First-principles data

According to BLYP+D3(BJ), a monoclinic As2 Ca1(010) slab in P2_1/m (7.5 Å thick layer) has a work function φ of 3.5 eV.
According to hybrid DFT (HSE06), a (100) film of Ta6Nb (about 10 Å thick ({210} on the underlying cubic axes), with Hf for the outermost Ta) has a calculated band gap E_g of 0.0 eV.
At the MACE-MPA-0 (machine-learned potential) level, neutral H in an interstitial position in hexagonal ordered TaW0.5Mo0.5P2 in P-6m2 (relative to the pure elements, supercell of 32 atoms) shows a formation energy E_f of 0.1 eV.
At the hybrid DFT (HSE06) level, a tetragonal Mo2 Ti1(110) slab in I4/mmm (4.4 Å thick layer) shows a work function φ of 4.5 eV.
According to MS-B86bl, Y2PdGe2 in P4/mbm has a DOS within ~0.2 eV of E_F of 0.600 states/eV per atom.
At the hybrid DFT (HSE06) level, trigonal Cr3 Nb2 Ta2 in P3m1 shows a mean atomic volume of 15 Å^3/atom.
At the v2-sregTM level, a W-on-Nb substitution (site 1 of 3) in tetragonal Nb7 Ti1 in I4/mmm (1/28 substitution) shows a DOS within ~0.4 eV of E_F of 1.486 states/eV per atom.
According to DFT-PBEsol, the neutral O vacancy (site 3 of 4) in monoclinic La1 O4 P1 in P2_1/c (relative to the pure elements, supercell of 24 atoms) has a formation energy E_f of 4.7 eV.